First-principles data

Within SCAN+rVV10, the (001) surface of SrCa3Rh (space group P-1) (14.1 Å film) is found to have an electronic DOS in a window of about ±0.2 eV centered on the Fermi energy of 0.629 states/eV per atom.
Within r2SCAN meta-GGA, the (100) surface of BaRhIrSn2 (space group I-4m2) (6.7 Å film) (remark: doubtful) is found to have an electronic DOS in a window of about ±0.2 eV centered on the Fermi energy of 0.486 states/eV per atom.
A (001)-oriented surface of FeCoNi$_{3}$ (space group No. 63) (6.9 Å thin film) was studied in BEEF-vdW, where its electronic DOS in a window of about ±0.2 eV centered on the Fermi energy equals 1.049 states/eV per atom, its near-E$_{F}$ spin polarization equals -68.08 % and its highest spin moment of any atom equals 2.985 μB.
Within DFT (PBEsol), a (001)-oriented surface of Zr$_{2}$Zn$_{3}$ (space group No. 63) (4.2 Å thin film) is found to have an electronic DOS in a window of about ±0.2 eV centered on the Fermi energy of 1.162 states/eV per atom.
Within LDA (VWN), AgSb2Te4 (space group R-3m) is found to have an electronic DOS in a window of about ±0.2 eV centered on the Fermi energy of 0.480 states/eV per atom.
Within DFT-LDA, a (10$\bar{1}$0) thin film of Ag$_{5}$Al (~9 Å slab cut parallel to {11-20} of the hexagonal parent structure, with Au occupying the outermost Ag sites) is found to have an electronic DOS in a window of about ±0.2 eV centered on the Fermi energy of 0.343 states/eV per atom.
The (10-10) surface of Ba3MnSb2O6 (space group P-3m1) (15.0 Å film) was studied in DFT-LDA, where its electronic DOS in a window of about ±0.2 eV centered on the Fermi energy equals 0.174 states/eV per atom, its near-E$_{F}$ spin polarization equals 24.18 % and its highest spin moment of any atom equals 3.987 μB.
A (100)-oriented surface of AgAl (space group No. 12) (12.2 Å thin film) was studied in DFT (PBEsol), where its electronic DOS in a window of about ±0.2 eV centered on the Fermi energy equals 0.397 states/eV per atom.
Within MS-PBEl, a (11$\bar{2}$0)-oriented surface of YPt$_{2}$Al (space group No. 166) (6.5 Å thin film) is found to have an electronic DOS in a window of about ±0.2 eV centered on the Fermi energy of 0.484 states/eV per atom.
A (110)-oriented surface of V$_{5}$Cr$_{4}$Ni (space group No. 123) (4.1 Å thin film) was studied in BLYP, where its electronic DOS in a window of about ±0.2 eV centered on the Fermi energy equals 1.449 states/eV per atom.
A (0001)-oriented surface of MgAg$_{3}$ (space group No. 194) (4.7 Å thin film) was studied in AM05, where its electronic DOS in a window of about ±0.2 eV centered on the Fermi energy equals 0.307 states/eV per atom.
Within DFT (PBEsol), a (110)-oriented surface of AgCd (space group No. 221) (14.1 Å thin film) (remark: doubtful) is found to have an electronic DOS in a window of about ±0.2 eV centered on the Fermi energy of 0.298 states/eV per atom.
Within HSE06 hybrid DFT, the (0001) surface of Pt3AuSb8 (space group R-3) (7.5 Å film) is found to have an electronic DOS in a window of about ±0.2 eV centered on the Fermi energy of 0.565 states/eV per atom.
Within r²SCAN+SOC, a (010)-oriented surface of IrIn (space group No. 12) (4.4 Å thin film) is found to have an electronic DOS in a window of about ±0.2 eV centered on the Fermi energy of 0.761 states/eV per atom.
Within HSE12s, a (100)-oriented surface of B19 TiAu martensite (9.2 Å thin film) (remark: doubtful: the cells may be in different spin or electronic states, so their differences needn't come from the stated change) is found to have an electronic DOS in a window of about ±0.2 eV centered on the Fermi energy of 0.591 states/eV per atom, a near-E$_{F}$ spin polarization of 15.09 % and a highest spin moment of any atom of 1.652 μB.
Within DFT (PBEsol), a (110)-oriented surface of D03 Ta$_{3}$W (6.9 Å thin film) is found to have an electronic DOS in a window of about ±0.2 eV centered on the Fermi energy of 1.068 states/eV per atom.